DFT results

compound & system & functional & remark & net unpaired spin on all boron atoms combined [electrons] & net unpaired spin on all magnesium atoms combined [electrons] & net unpaired spin on all nitrogen atoms combined [electrons] \\
\hline
cubic boron nitride & $\mathrm{Mg_{B}}$–$\mathrm{Mg_{B}}$ center, Q = 0, S = 1, pseudo-C2v symmetry & r²SCAN on HSE06 geometries & probably depends on the cell's size & -0.06 & 0.05 & 2.01 \\